{"compound": "a-InGaZnO4 obtained at a quenching rate of 270 K ps⁻¹", "system": "In atom (neighbours O at 2.08, 2.11, 2.13 and 2.48 Å; H at 1.85 Å; nearest metal Ga at 3.03 Å; 1.85 Å from the defect) at an O vacancy holding one H (charge -1; as H on metal; the missing O was bonded to 2 In and 1 Ga; nearest metals Ga at 1.6 Å, In at 2.1 Å, In at 2.7 Å, Ga at 3.5 Å and Ga at 3.6 Å)", "method": "HSE06 on r2SCAN geometries", "remark": "such values missed their lab check, which had only other elements; a learned potential made the glass; it may ionize in a larger cell; metals trap two of the electrons, and in HSE06 such forms are almost never as stable as charge +1", "¹¹⁵In nuclear quadrupole coupling constant (C_Q) [MHz]": -144, "quadrupole asymmetry parameter η": 0.76}